a single Ti adatom at a B step (with a triangular microfacet) of Rh(111) was studied in transition-state theory on PBEsol (remark: the same calculation in r2SCAN+rVV10 missed its lab check on barriers), where its intralayer hop rate per path on the terrace, 25 °C equals 2.9e+07 s⁻¹, its intralayer hop rate per path on the terrace, 100 °C equals 2.9e+08 s⁻¹, its intralayer hop rate per path on the terrace, 250 °C equals 4.1e+09 s⁻¹ and its intralayer hop rate per path on the terrace, 400 °C equals 1.8e+10 s⁻¹. the gas-phase protolysis TiCpCl3 + HI → TiCpCl2I + HCl was studied in PBE0-D3(BJ)//ωB97X-D3(BJ) (remark: the same calculation in ωB97M-V missed its lab check on activation energies), where its enthalpy of activation at 298 K (singlet pathway, from separated reactants) equals 50.9 kJ/mol. Within TASK on r²SCAN geometries, CdTe (F-43m) with Br replacing 1.56% of the Te atoms (2.3×10²⁰ cm⁻³) (periodic array of neutral dopants, at the undoped r2SCAN+rVV10 lattice, no spin-orbit coupling) (remark: the same calculation in HSE06 missed its lab check) is found to have an EF − E_VBM of 2.580 eV, an upward shift of the absorption onset energy of 0.669 eV, an electron conductivity effective mass of 0.304 m_e and an unscreened plasma energy ħω_p of 1.01 eV. Within RPBE//rev-vdW-DF2, the reaction Zr(C2H5)F3* + H* → ZrF3* + C2H6* on Al-terminated D023-ZrAl3(110) (remark: the saddle is only one stage's, and another may be higher; DFT didn't follow the whole path) is found to have an E_act vs. separately adsorbed reactants of 0.56 eV. the splitting of the Si–N linkage of Si(OSiH3)2(NH2)-NHSiH3 (a molecular model of silicon oxynitride) by H3PO4 acting with the H3O⁺ cation in aqueous media (3 further explicit waters, etchant at 1 mol/L, its parts already together, associative path) was studied in ωB97M-V/SMD//B3LYP-D4 (remark: this method missed its lab check; probably overstates the barrier, as another protonated group would leave first; ωB97M-V's Si-N barriers are far below those from measured etch rates), where its gas-phase ΔEel part of the activation Gibbs energy at 25 °C equals 55.4 kJ/mol, its implicit solvation contribution to the free energy barrier at 25 °C equals -26.4 kJ/mol, its zero-point component ΔE_ZPE of the Gibbs activation energy at 25 °C equals -8.1 kJ/mol, its thermal enthalpy contribution to ΔG‡ at 25 °C equals 1.3 kJ/mol and its entropy correction (-TΔS) to the Gibbs activation energy at 25 °C equals -3.3 kJ/mol. H (one atom) on suspended graphene with a 21.8° tilt boundary of pentagons and heptagons was studied in HSE06-D3(BJ) on r²SCAN+rVV10 geometries (remark: barely checked against measurements), where its atomic binding energy at the strongest binding site (free-atom reference, exothermic positive) equals 1.59 eV, its formation energy at the deepest site with ½ H2 as reference equals 0.67 eV and its lowest-energy-site energy relative to adsorption on the pristine layer equals -0.82 eV. Within rev-vdW-DF2, the band of the symmetric Mo-O stretch of O bonded to Mo (one mode per cell) at the reacting site after the step O-H* + MoO2Cl2 → O-MoO2Cl* + HCl on Si0.5Ge0.5(100), with OH on each dimer's Si and H on its Ge, on alternate sides of the row (1.2 nm² cell) (remark: one random arrangement of the alloy; the product may have lower forms) is found to have a harmonic frequency ω of 955 1/cm. Within HSE06, a pair made of a substitutional gold atom and a vanadium interstitial in Si (elemental silicon) (charge 0, spin 1, about C3v symmetry, nucleus: Si with 3 Si at 2.32 to 2.33 Å and 1 Au at 2.34 Å, 4.92 Å from the atom with the most spin) (remark: the isotropic part lacks core polarization) is found to have a ²⁹Si isotropic hyperfine coupling constant of 18.6 MHz and an axial component b of the ²⁹Si hyperfine tensor (A∥ = a + 2b) of 7.96 MHz. the Re_n cluster (n = 4) adsorbed on a 1T-phase PtSe2 monolayer (lowest heaped or upright form) was studied in r²SCAN+rVV10 (remark: the heaped form may be barely stable, or a saddle), where its d_min(Re-Re) in the cluster equals 2.20 Å, its nearest-neighbor distance to a surface Se atom equals 2.37 Å, its cluster net charge from Bader analysis equals 1.05 e, its Σm_Hirshfeld over the cluster atoms (spin only) equals 0.0 μ_B and its E_adh (vs. isolated cluster at its as-adsorbed geometry, positive if bound) equals 5.91 eV. rock salt-type AlN:Sr,Ge (4.17% Sr, 4.17% Ge, relative to all cations) (stress-free, one quasi-random Al44Sr2Ge2N48 cell) was studied in r²SCAN+rVV10, where its ECN(N) equals 5.7 and its mean interatomic distance from N to its bonded neighbors equals 2.035 Å. Within r2SCAN, an In atom (bonded to 5 O and 1 H; to 5 O without the defect; 1.91 Å from the defect) at interstitial H (charge -1; as H on metal; nearest metals Zn at 1.7 Å, In at 1.9 Å, In at 2.2 Å, In at 2.8 Å and In at 3.2 Å) in amorphous 3:1:2 indium-gallium-zinc oxide (remark: not checked against measurements; a learned potential made the glass; usually not the lowest form at this charge; without the cell's charged background, about 0.2 eV higher per unit of positive charge; with the core hole its sign may differ) is found to have an initial-state contribution to the In 1s binding energy shift from the average over In atoms in the defect-free film of 0.32 eV and an initial-state indium 1s core-electron binding energy minus that of the same atom without the defect of 0.00 eV. Within HSE06 ΔSCF on r²SCAN+rVV10 geometries, an O atom (in C5H7O2; bonded to C, and to Y of the surface) of reacted acetylacetone (enol) (split into C5H7O2 (on Y) and H (on O)) on fluorinated bixbyite Y2O3(111) surface (3.1 bridging F/nm²) (coverage 0.52 per nm²) (remark: its lab check passed, but had no case like this; other products may be lower) is found to have an O 1s BE (vs. E_vac of the adsorbate-free surface, one-point calibration to experiment) of 536.22 eV and an O 1s core-level shift with respect to the substrate line of 2.30 eV. Within HISS, Ga on Si's site near the interface of SiO2 on Si3N4 (1.1 Å into the amorphous SiO2 from interface 2, at a site bonded to 1 N + 3 O) (remark: one site in one model; shallow levels aren't counted) is found to have a stable charge state at the a-Si3N4 VBM of 0.00 e and a thermodynamically stable charge state for EF at the a-Si3N4 CBM of -1 e. strontium-doped wurtzite Zn0.67Mg0.33O (16.7% of cation sites) (stress-free, one quasi-random Zn24Mg16Sr8O48 cell, single domain) was studied in PBEsol (remark: not checked against measurements), where its 33 component of the piezoelectric stress tensor e equals 1.44 C m⁻², its 31 component of the piezoelectric stress tensor e equals -0.55 C m⁻², its 15 component of the piezoelectric stress tensor e equals -0.51 C m⁻² and its e31,f equals -1.39 C m⁻². One impact of a neutral 15 eV Ar atom on p(2×1)-O/Mo(110) with O at 0.5 ML in 3-fold hollow sites (incident along the normal, aimed at a point 0.1 Å from the highest atom, which is O, on a line that passes 0.10 Å from O 1.1 Å above the top and 1.65 Å from Mo at the top, slab at 0 K, depths below the host's highest atom, negative above it) was studied in r²SCAN molecular dynamics (remark: one trajectory, not a mean), where its nearest-neighbor distance of the projectile at t = 1.3 fs equals 3.34 Å, its nearest-neighbor distance of the projectile at t = 8.9 fs equals 2.69 Å, its nearest-neighbor distance of the projectile at t = 16.7 fs equals 2.08 Å, its nearest-neighbor distance of the projectile at t = 25.7 fs equals 1.71 Å, its nearest-neighbor distance of the projectile at t = 27.9 fs equals 1.73 Å and its nearest-neighbor distance of the projectile at t = 55.3 fs equals 2.67 Å. An O atom (bonded to 2 Ga and 2 Zn at 1.89 to 2.15 Å) in a-Ga-Zn-O (cation ratio Ga:Zn = 1:2) (defect-free, quenched sample 7) was studied in LAK on r²SCAN geometries (remark: such values missed their lab check; a learned potential made the glass), where its C_Q (e²qQ/h) of ¹⁷O equals 4.19 MHz. perovskite BaTiO3 with 1 K at Ba sites and 1 Ta at Ti sites among 8 formula units (one quasi-random cell, stress-free, space group Cm, pseudocubic axes a ≤ b ≤ c) was studied in PBEsol on r²SCAN+rVV10 geometries (remark: not checked against measurements), where its avg. Ti Born effective charge (BEC, aa component) equals 6.20 e, its average Z*bb(Ti) equals 6.20 e, its mean Born effective charge Z*cc of Ti equals 6.17 e, its avg. Ta Born effective charge (BEC, aa component) equals 7.86 e, its average Z*bb(Ta) equals 7.86 e and its mean Born effective charge Z*cc of Ta equals 7.82 e. Within r²SCAN+rVV10, Ruddlesden-Popper Sr5Ti4O13 with 1 Ti replaced by Hf per 2 formula units (stress-free, space group C2, the ideal Ruddlesden-Popper cell's axes a ≤ b) (remark: not checked against measurements; functionals disagree on whether it's polar; includes local shifts around the defects) is found to have a mean Ti polar displacement along the a axis of 0.000 Å, an average polar displacement of Ti along b of 0.000 Å, an average Ti polar off-centering along c of 0.002 Å and an ionic polarization calculated from formal charges of 0.7 μC cm⁻². Within HSE06-D3(BJ)//r²SCAN+rVV10, the etch step (*N)2(*NH)SiF + HF(g) + H2O(g) → (*N)2SiF2···*NH2 + H2O(g) (HF adding across the Si-N back bond (to *NH), with H2O as the proton's relay; biaxially strained by -2%) on β-Si3N4(0001) (NH2: 6.0 nm⁻², NH: 6.0 nm⁻²) (1.44 nm² cell) (remark: not checked against measurements) is found to have a co-adsorption energy of the two reactant molecules (negative if bound) of -1.29 eV. the (41-51) twin boundary in WC-type WC was studied in PBEsol + SOC + Landauer transport (remark: the same calculation in r2SCAN missed its lab check on pure metals' clean boundaries), where its resistance-area product equals 13.4 fΩ m², its mean electron reflectance equals 78.6 % and its Landauer conductance per unit area equals 0.05852 ×10¹⁵ S/m². a single Mn adatom on Ag(110) was studied in transition-state theory on RPBE with r²SCAN+rVV10's prefactor (remark: the same calculation in r2SCAN+rVV10 missed its lab check on barriers), where its hop frequency per pathway in the second easiest direction at 25 °C equals 0.015 s⁻¹, its hop frequency per pathway in the second easiest direction at 100 °C equals 11 s⁻¹, its hop frequency per pathway in the second easiest direction at 250 °C equals 21000 s⁻¹ and its hop frequency per pathway in the second easiest direction at 400 °C equals 1.4e+06 s⁻¹. Within LAK on r²SCAN geometries, an O atom (bonded to 1 Ga and 3 Zn at 1.88 to 2.19 Å) in a-Ga-Zn-O (cation ratio Ga:Zn = 1:1) (defect-free, quenched sample 4) (remark: such values missed their lab check; a learned potential made the glass) is found to have a C_Q (e²qQ/h) of ¹⁷O of -3.17 MHz. A surface O atom (bonded to H and 2 Ti; donating an H bond to O; 1.2 Å below the adsorbate-free surface's top heavy atom; one of 2 alike) beside the adsorbed product of the step O-H* + Zr(NMe2)4 → O-Zr(NMe2)3* + HNMe2 on hydroxylated anatase TiO2(001) surface (4.7 terminal OH/nm²) (coverage 0.78 per nm²) was studied in r²SCAN on r²SCAN+rVV10 geometries (remark: the real surface's full reconstruction is left out; the product may have lower forms), where its net Bader charge of the oxygen atom in the ground state equals -1.26 e and its Bader atomic charge q(O) in the core-hole final state, hole charge counted equals -0.82 e. wurtzite AlN with Si on 6.25% of the cation sites and compensating vacancies on 2.08% of the cation sites ((0001) film at +1% biaxial strain, one quasi-random Al44Si3N48 cell, lowest unconstrained path found for polarization reversal in 48 formula units) was studied in r2SCAN (remark: not checked against measurements), where its energy barrier to polarisation reversal, ΔEb equals 64.4 meV per formula unit.